[PBEsol+D3(BJ)] cristobalite-type BAsO4 in I-4, neutral B vacancy, 30-atom cell: total spin magnetic moment of the cell = 1 μB, largest single-site spin moment (m_max) = 0.467 μB